formula; space group; case; method; remark; net magnetization [μB/atom]; observed
α-Co; -; -3% biaxial strain parallel to (0001); PBE; -; 1.57; unstrained Co (P63/mmc): saturation moment per atom = 1.716 μB (extrapolated to 0 K)
Sr2GdSb2As2; Fdd2; -; PBE+U; -; 0.00; -
C38-type MnAlGe; -; -; PBE; -; 0.65; saturation moment per atom = 0.567 μB (Cu2Sb type, spontaneous moment)
orthorhombic MnFeNi2; Imm2; +0.5% biaxial strain parallel to (100); PBEsol; -; 0.00; -
AgCoO2; P4/mmm; at 16 GPa; LDA; not the ground state; 0.77; -
cubic LuDyFe4; F-43m; -; PBE; -; 0.12; -
rhombohedral FeCo3S8; R-3; -2% biaxial strain parallel to (0001); HSEsol; -; 0.25; -
tetragonal TbCoGa5; P4/mmm; +1.2% biaxial strain parallel to (100); PBE; -; 0.82; -
tetragonal Mn2Ir3Au3; P-4m2; with the lattice vectors of Mn2Co3Au3; PBEsol; -; 0.90; -
orthorhombic SrPbRu2O6; Pmma; Pmma-type order, 67% pairs of dissimilar atoms; PBEsol; -; 0.34; -
RbVMnO6; Imma; -; RPBE; -; 0.11; -
orthorhombic TiMnGa2; Cmmm; +0.75% biaxial strain parallel to (001); LDA; -; 0.52; -
HfCrNO; R3m; on the lattice of HfTiNO; LAK; -; 0.25; -
VCo3N; Pm-3m; -; LAK; -; 1.25; -
BaMn2As2; I4/mmm; spins alternating (110) planes; AM05; -; 0.00; -
Fe5Co4Pd; P4/mmm; -; vdW-DF-C09; -; 2.12; -
hexagonal VMoS2Se2; P-6m2; with the lattice vectors of WMoS2Se2; PBE+D3(BJ); -; 0.14; -
MnVAsP; P3m1; at 3 GPa; PBEsol; -; 0.37; -
rhombohedral PdFe; R-3m; with the lattice vectors of NiFe; WC; -; 1.38; unstrained PdFe (disordered fcc, Fm-3m): saturation moment per atom = 1.5 μB (298 K, atomically disordered)
orthorhombic NiFe7B4; Cmm2; -; PBE; -; 1.01; -
orthorhombic MgMnB3O7; Cmme; -; r²SCAN; -; 0.33; -
inverse Heusler Ti2CoSi; -; +1% biaxial strain parallel to (001); LDA; -; 0.73; -
tetragonal Fe2Co2Ni; I4mm; -; revTPSS; -; 1.88; -
orthorhombic VSe; Cmcm; -; WC; -; 0.00; -